Formula & Symmetry & System & Functional & Remark & CBM effective mass [mₑ] \\
\hline
ordered W$_{0.25}$Mo$_{0.75}$S$_{1.5}$Se$_{0.5}$ & Cm & under 6 GPa & r2SCAN+D3(BJ) & doubtful & 0.50 \\
HfWO$_5$ & Pmn2$_1$ & uniaxially strained by -0.5% along [100] & RPBE & - & 0.81 \\
chalcopyrite magnesium silicon nitride & I$\bar{4}$2d & uniaxially strained by +0.5% along [001] & SCAN & doubtful: the differences between the cells may be largely numerical noise or rounding & 0.42 \\
ZrSSe & - & sheet, -0.8% biaxial strain in its plane & GFN1-xTB (tight binding) & - & 1.04 \\